{"compound": "CH3CH2OH* → CH3CH2O* + H* on Rh(111) precovered with 9.9 F/nm²", "system": "slab cell with a surface area of 1.01 nm²", "method": "harmonic transition-state theory on r2SCAN+rVV10//rev-vdW-DF2", "remark": "the same calculation in rev-vdW-DF2 missed its lab check on clean surfaces' barriers; the barrier may be too high, as the path starts above the reactants' lowest state; the slab's lower magnetic state isn't used", "200 °C forward rate constant, log10(k/s⁻¹)": -7.0, "300 °C forward rate constant, log10(k/s⁻¹)": -3.4, "400 °C forward rate constant, log10(k/s⁻¹)": -0.9, "log₁₀(k_−1/s⁻¹), reverse step, per site with θ = 1 for each reacting adsorbate, T = 300 °C": 2.4, "log10 of the reactive uptake coefficient at 300 °C, excluding site blocking by the layer": -5.3}
{"compound": "the reaction SiH3CH3* → SiH2CH3* + H* on Si-terminated CoSi2(111) precovered with 3.4 acac per nm²", "system": "1.49 nm² cell, acac: acetylacetonate", "method": "harmonic transition-state theory on RPBE//rev-vdW-DF2", "remark": "the surface itself rearranges; the layer has a lower arrangement that the search missed; the reactant is unbound in this method, so this means little", "200 °C forward rate constant, log10(k/s⁻¹)": -12.4, "300 °C forward rate constant, log10(k/s⁻¹)": -8.3, "400 °C forward rate constant, log10(k/s⁻¹)": -5.5}
{"compound": "the reaction H2O2* → 2 OH* on Ir(111) precovered with 1.9 (Cp) per nm²", "system": "1.61 nm² cell", "method": "harmonic transition-state theory on r2SCAN+rVV10//rev-vdW-DF2", "remark": "the same calculation in rev-vdW-DF2 missed its lab check on clean surfaces' barriers; the layer has a lower arrangement that the search missed", "200 °C forward rate constant, log10(k/s⁻¹)": 11.9, "300 °C forward rate constant, log10(k/s⁻¹)": 12.1, "400 °C forward rate constant, log10(k/s⁻¹)": 12.2, "log₁₀(k_−1/s⁻¹), reverse step, per site with θ = 1 for each reacting adsorbate, T = 300 °C": -11.7}
{"compound": "reaction Ru(hfac)2(CO)2* → Ru(hfac)(CO)2* + hfac* on Ru(0001)", "system": "hfac: hexafluoroacetylacetonate", "method": "harmonic transition-state theory on rev-vdW-DF2", "remark": "this method missed its lab check on barriers; the saddle is mainly another motion than the bond's breaking", "200 °C forward rate constant, log10(k/s⁻¹)": 2.2, "300 °C forward rate constant, log10(k/s⁻¹)": 4.3, "400 °C forward rate constant, log10(k/s⁻¹)": 5.8, "log₁₀(k_−1/s⁻¹), reverse step, per site with θ = 1 for each reacting adsorbate, T = 300 °C": -11.8, "log10 γ at 300 °C, γ = reaction probability per gas-surface collision": 0.0}
{"compound": "the reaction Ru(CH3CH(CH2)CH3)Cl(CO)3* + H* → RuCl(CO)3* + CH3CH(CH3)CH3* on Al/Ru-terminated RuAl(110)", "method": "harmonic transition-state theory on RPBE//rev-vdW-DF2", "remark": "a ligand is bound by another atom than usual; a much lower path may exist", "lg(kf/s⁻¹) at 200 °C, site-normalised, unit coverages": -2.3, "lg(kf/s⁻¹) at 300 °C, site-normalised, unit coverages": 0.6, "lg(kf/s⁻¹) at 400 °C, site-normalised, unit coverages": 2.7}
{"compound": "H abstraction from CH3CH(CH3)OH* to give CH3CH(CH3)O* and H* on Mo(110) bearing 1.7 PhEt per nm²", "system": "1.75 nm² cell, PhEt: ethylbenzene", "method": "harmonic transition-state theory on r2SCAN+rVV10//rev-vdW-DF2", "remark": "the same calculation in rev-vdW-DF2 missed its lab check on clean surfaces' barriers; the search may have missed a lower arrangement of the layer; may be too fast, as any rise to the separated fragments isn't counted", "200 °C forward rate constant, log10(k/s⁻¹)": 12.0, "300 °C forward rate constant, log10(k/s⁻¹)": 12.2, "400 °C forward rate constant, log10(k/s⁻¹)": 12.4}
{"compound": "reaction MoH2Cp2* → MoH2(cyclo[CCHCHCHCH])(Cp)* + H* on Si-terminated tetragonal MoSi2(112) precovered with 7.3 H per nm²", "system": "slab cell with a surface area of 1.65 nm²", "method": "harmonic transition-state theory on optB88-vdW//rev-vdW-DF2", "remark": "the same calculation in rev-vdW-DF2 missed its lab check on clean surfaces' barriers; the surface itself rearranges; may be too fast, as any rise to the separated fragments isn't counted", "200 °C forward rate constant, log10(k/s⁻¹)": -0.3, "300 °C forward rate constant, log10(k/s⁻¹)": 1.8, "400 °C forward rate constant, log10(k/s⁻¹)": 3.3}
{"compound": "reaction Ni(NO)* → Ni* + NO* on Al-terminated Ni2Al3(10-11)", "method": "harmonic transition-state theory on r2SCAN+rVV10//rev-vdW-DF2", "remark": "the same calculation in rev-vdW-DF2 missed its lab check on barriers; a ligand is bound by another atom than usual", "200 °C forward rate constant, log10(k/s⁻¹)": 9.7, "300 °C forward rate constant, log10(k/s⁻¹)": 10.2, "400 °C forward rate constant, log10(k/s⁻¹)": 10.6}
{"compound": "fluorine transfer from HfNF* to the Hf/N-terminated HfN(100) surface to give HfN* and F*", "method": "harmonic transition-state theory on rev-vdW-DF2", "remark": "this method missed its lab check on barriers", "200 °C forward rate constant, log10(k/s⁻¹)": 0.9, "300 °C forward rate constant, log10(k/s⁻¹)": 3.0, "400 °C forward rate constant, log10(k/s⁻¹)": 4.4, "log₁₀(k_−1/s⁻¹), reverse step, per site with θ = 1 for each reacting adsorbate, T = 300 °C": 6.2}
{"compound": "conversion of adsorbed Al(C2H5)2 and adsorbed NiCl2 into adsorbed Al(C2H5)2Cl and adsorbed NiCl on Al-terminated NiAl(100)", "method": "harmonic transition-state theory on r2SCAN+rVV10//rev-vdW-DF2", "remark": "the same calculation in rev-vdW-DF2 missed its lab check on barriers", "lg(kf/s⁻¹) at 200 °C, site-normalised, unit coverages": 4.8, "lg(kf/s⁻¹) at 300 °C, site-normalised, unit coverages": 6.1, "lg(kf/s⁻¹) at 400 °C, site-normalised, unit coverages": 7.0, "log₁₀(k_−1/s⁻¹), reverse step, per site with θ = 1 for each reacting adsorbate, T = 300 °C": 8.1}